Computed values

PbAgBi (P63mc, hexagonal), cell parameters taken from CdAgBi; r2SCAN meta-GGA (remark: without LO-TO splitting); highest Γ-point phonon frequency: 142 1/cm
Sr3CaGe4 (Cm, monoclinic); MACE-MPA-0 (machine-learned potential); aggregate shear-wave velocity V_S: 2.507 km/s; elastic Debye temperature θ_D: 271.4 K